Simulation summary

- Pt₃Th in Pm3̄m: r²SCAN occupied Pt d-band center -4.48 eV
- L12 TiPt3 in Pm-3m: r²SCAN occupied Pt d-band center -4.20 eV